{"compound": "C16H4F10N4", "space_group": "P-1", "system": "at 1 GPa", "method": "rVV10", "theoretical smallest direct gap [eV]": 1.968}
{"compound": "rhombohedral VCsCl6", "space_group": "R-3m, No. 166", "method": "LDA+SOC", "theoretical smallest direct gap [eV]": 0.593}